{"formula": "bare Co(0001) surface", "case": "ordered monolayer of the carboxylic acid C7H5F9O2 (R-COOH → RCOO* + ½ H2, R = 1H,1H,2H,2H-perfluorohexyl)", "xc": "optB88-vdW on rev-vdW-DF2 geometries", "remark": "this kind of calculation missed its lab check", "energetically most favorable coverage on a per-molecule basis (out of 2.72, 3.17 and 3.81) [molecules/nm²]": 3.17}
{"formula": "bare Al(111) surface", "case": "ordered monolayer of the phosphonic acid C6H6F9O3P (R-PO(OH)2 → RPO3H* + ½ H2, R = 1H,1H,2H,2H-perfluorohexyl)", "xc": "rev-vdW-DF2", "remark": "this kind of calculation missed its lab check", "energetically most favorable coverage on a per-molecule basis (out of 2.42, 2.9 and 3.63) [molecules/nm²]": 3.63}
{"formula": "clean (110) facet of RuO₂", "case": "ordered monolayer of the thiol C8H18S (R-SH → RS* + H*, R = octyl, H* on a surface anion)", "xc": "rev-vdW-DF2", "remark": "this kind of calculation missed its lab check; r2SCAN+rVV10's magnetism here may be an artefact; at one density or more, a packing that reacted further is lower, so the layer may not last; at one density or more, without spin, though the layer may be magnetic", "energetically most favorable coverage on a per-molecule basis (out of 2.55, 3.4 and 5.1) [molecules/nm²]": 2.55}
{"formula": "bare Au(111) surface", "case": "ordered monolayer of the phosphonic acid C11H25O3P (R-PO(OH)2 → RPO3H* + ½ H2, R = undecyl)", "xc": "r2SCAN+rVV10 on rev-vdW-DF2 geometries", "remark": "this kind of calculation missed its lab check; without the herringbone reconstruction", "energetically most favorable coverage on a per-molecule basis (out of 3.43, 3.92 and 4.58) [molecules/nm²]": 4.58}
{"formula": "bare Pt(111) surface", "case": "ordered monolayer of the phosphonic acid C12H27O3P (R-PO(OH)2 → RPO3* + H2, R = dodecyl)", "xc": "rev-vdW-DF2", "remark": "this kind of calculation missed its lab check", "energetically most favorable coverage on a per-molecule basis (out of 3.75, 4.28 and 5) [molecules/nm²]": 4.28}
{"formula": "clean (110) facet of NiAl", "case": "ordered monolayer of the carboxylic acid C12H25NO2 (R-COOH → RCOO* + ½ H2, R = 11-aminoundecyl)", "xc": "rev-vdW-DF2", "remark": "this kind of calculation missed its lab check", "packing density with the lower energy per molecule (3.46 vs. 4.33) [molecules/nm²]": 4.33}
{"formula": "clean (101̄0) facet of GaN", "case": "ordered monolayer of the carboxylic acid C5H10O2 (R-COOH → RCOO* + H*, R = butyl, H* on a surface anion)", "xc": "optB88-vdW on rev-vdW-DF2 geometries", "remark": "this kind of calculation missed its lab check", "energetically most favorable coverage on a per-molecule basis (out of 2.43, 3.04 and 4.06) [molecules/nm²]": 3.04}
{"formula": "bare rutile GeO₂(110)", "case": "ordered monolayer of the thiol C4H10S (R-SH → RS* + H*, R = butyl, H* on a surface anion)", "xc": "optB88-vdW on rev-vdW-DF2 geometries", "remark": "this kind of calculation missed its lab check; sensitive to the slab's thickness; at one density or more, not every molecule is bonded to the surface; at one density or more, protons moved, so the layer isn't quite the equation's product", "energetically most favorable coverage on a per-molecule basis (out of 2.8, 3.74 and 4.2) [molecules/nm²]": 2.80}
{"formula": "bare Pd(111) surface", "case": "ordered monolayer of the phosphonic acid C10H6F17O3P (R-PO(OH)2 → RPO3H* + ½ H2, R = 1H,1H,2H,2H-perfluorodecyl)", "xc": "rev-vdW-DF2", "remark": "this kind of calculation missed its lab check; r2SCAN+rVV10's magnetism here may be an artefact; at one density or more, without spin, though the layer may be magnetic", "energetically most favorable coverage on a per-molecule basis (out of 2.54, 3.05 and 3.81) [molecules/nm²]": 3.05}
{"formula": "clean (101) facet of anatase-phase TiO₂", "case": "ordered monolayer of the carboxylic acid C7H5F9O2 (R-COOH → RCOO* + H*, R = 1H,1H,2H,2H-perfluorohexyl, H* on a surface anion)", "xc": "optB88-vdW on rev-vdW-DF2 geometries", "remark": "this kind of calculation missed its lab check", "energetically most favorable coverage on a per-molecule basis (out of 2.07, 2.58 and 3.45) [molecules/nm²]": 2.58}
{"formula": "bare Ni(111) surface", "case": "ordered monolayer of the thiol C12H26S (R-SH → RS* + ½ H2, R = dodecyl)", "xc": "r2SCAN+rVV10 on rev-vdW-DF2 geometries", "remark": "this kind of calculation missed its lab check; at one density or more, not fully relaxed", "energetically most favorable coverage on a per-molecule basis (out of 3.85, 4.81 and 5.5) [molecules/nm²]": 5.50}
{"formula": "clean (110) facet of RuAl", "case": "ordered monolayer of the phosphonic acid C12H27O3P (R-PO(OH)2 → RPO3H* + ½ H2, R = dodecyl)", "xc": "optB88-vdW on rev-vdW-DF2 geometries", "remark": "this kind of calculation missed its lab check; r2SCAN+rVV10's magnetism here may be an artefact", "packing density with the lower energy per molecule (3.19 vs. 3.99) [molecules/nm²]": 3.19}